[TASK] interstitial H near the Al2SiO5/GaN(0001) interface, 5.1 Å into the GaN from interface 2, the N face, (000-1), of GaN against Al2SiO5, bonded to 1 Ga + 1 N at charge +1, bonded to 3 Ga at charge -1 (remark: one site in one model; shallow levels aren't counted): stable charge with the Fermi level at the VBM of GaN = 1 e, stable charge with the Fermi level at the CBM of GaN = -1 e
[ωB97M-V//ωB97X-D3(BJ)] gaseous MoO2Cl2(AsH3), name: (arsine)dichlorodioxomolybdenum (remark: not checked against measurements): vertical ionization energy = 10.37 eV, adiabatic ionization energy = 9.06 eV, vertical electron affinity = 1.71 eV, adiabatic electron affinity (the anion is in loosely held pieces) = 2.90 eV, anion vertical detachment energy (the anion is in loosely held pieces) = 3.39 eV
[DD-RSH-CAM] cubic gallium arsenide, Cr interstitial (remark: a lower state may be missing; a charge may not be stable; a further charge may be stable; this method missed its lab check): highest stable charge = 2 e
[HSE06 on r2SCAN+rVV10 geometries] a 5-layer stack of WS2 in AbA BcB CbC BaB AbA stacking, sites lettered from the bottom, anions in capitals (remark: not checked against measurements): conduction band minimum relative to the vacuum above (at K) = -3.898 eV, share of the conduction band minimum on layer 1 from the bottom = 100 %, share of the conduction band minimum on layer 2 from the bottom = 0.00 %, share of the conduction band minimum on layer 3 from the bottom = 0.00 %, share of the conduction band minimum on layer 4 from the bottom = 0.00 %, share of the conduction band minimum on layer 5 from the bottom = 0.00 %
[DD-r2SCAN] alpha-Al2O3 (R-3c), interstitial Au, net spin 1 μB at charge 0 and 0 μB at charge -1 (remark: one charge is never the lowest (negative U); such values missed their lab check): relaxation energy (charge 0, from the geometry of charge -1) = 1.85 eV, relaxation energy (charge -1, from the geometry of charge 0) = 1.61 eV
[DD-r2SCAN] 4H-silicon carbide, Si self-interstitial, total magnetic moment 0 μB for q = +4 and 1 μB for q = +3, metastable configuration at q = +4 (remark: one charge is never the lowest (negative U); an unsure charge correction; such values missed their lab check): relaxation energy (charge +4, from the geometry of charge +3) = 0.35 eV, Huang Rhys factor (charge +4, from the geometry of charge +3) = 6.7, effective phonon energy (charge +4, along the +4/+3 configuration coordinate) = 44 meV, relaxation energy (charge +3, from the geometry of charge +4) = 0.39 eV, Huang Rhys factor (charge +3, from the geometry of charge +4) = 7.0, effective phonon energy (charge +3, along the +4/+3 configuration coordinate) = 49 meV
[harmonic transition-state theory on optB88-vdW//rev-vdW-DF2] loss of iodine from SiIN(C(CH3)(NCH3))(CH3)* to form SiN(C(CH3)(NCH3))(CH3)* and I* on the Si-terminated (111) facet of CoSi2 (remark: the same calculation in rev-vdW-DF2 missed its lab check on barriers): log10 of the forward rate constant in s⁻¹ (200 °C) = 4.8, log10 of the forward rate constant in s⁻¹ (300 °C) = 6.3, log10 of the forward rate constant in s⁻¹ (400 °C) = 7.3, log10 of the backward rate constant in s⁻¹ (300 °C, per site at unit coverages) = 4.0
[rev-vdW-DF2] coherent epitaxial Cu film on Rh(110) (remark: the same calculation in r2SCAN+rVV10 missed its lab check on wetting): energy per atom to add monolayer 1 from the unstrained bulk metal (negative if it wets) = -0.41 eV, energy per atom to add monolayer 2 from the unstrained bulk metal = -0.05 eV, energy per atom to add monolayer 3 from the unstrained bulk metal = 0.05 eV, change in surface energy from the first monolayer, against the bulk metal = -0.64 J/m², binding energy per atom of the first monolayer against free atoms (positive if bound) = 4.01 eV, energy per atom to bury the first monolayer under the substrate's top layer = 0.62 eV
[RPBE + harmonic transition-state theory on rescaled r2SCAN geometries and vibrations] niobium (No. 229), migration of the N interstitial, P_N2 = 1 bar, hypothetical dilute solution with compound formation suppressed (remark: the same calculation in r2SCAN missed its lab check on diffusivities; beyond the dilute limit, so only a formal value): log10 of the permeability in atoms/(m s) (100 °C) = 28.5, log10 of the permeability in atoms/(m s) (400 °C) = 23.9, log10 of the permeability in atoms/(m s) (800 °C) = 21.8
[B3LYP-D4/C-PCM with 12 explicit outer waters] Pb(NH3)3(H2O)2²⁺ (aq), roughly square pyramidal, singlet: mean bond length from Pb to ammonia = 2.516 Å, mean bond length from Pb to water = 2.785 Å, number of hydrogen bonds donated to the outer waters = 5, number of hydrogen bonds accepted from the outer waters = 2
[HSE06 + transition-state theory with r2SCAN prefactors] interstitial H in amorphous In-Ga-Zn oxide (In:Ga:Zn = 1:2:1), 171-atom sample no. 3 (remark: a learned potential made the glass; the activation energy is too high, to judge by measurements): activation energy of the defect's diffusivity (charge +1, 100 to 400 °C) = 1.27 eV, log10 of the diffusivity's Arrhenius prefactor in cm²/s (charge +1, 100 to 400 °C) = -1.0
[ωB97X-D3(BJ)] gas-phase silyl-transfer TS leading from the reactants SiHCl3 and SiH2Cl2 to the products SiHCl2SiHCl2 and HCl, singlet pathway: H-Cl distance (forming bond) = 1.66 Å, H-Cl Mayer bond order (forming bond) = 0.33